Calculated properties

Formula  Case  Method  Remark  Average initial-state O 1s core-level binding energy shift relative to the same atoms in the defect-free structure [eV]
amorphous InGaZnO4  12 O atoms (those within 4 Å of the defect) at an O vacancy (charge +2; the missing O was bonded to 2 In and 1 Zn; nearest metals Zn at 2.0 Å, In at 2.1 Å, In at 2.3 Å, Zn at 2.7 Å and Zn at 3.1 Å)  DFT-r2SCAN  not checked against measurements; a learned potential made the glass; without the cell's charged background, about 0.2 eV higher per unit of positive charge  0.16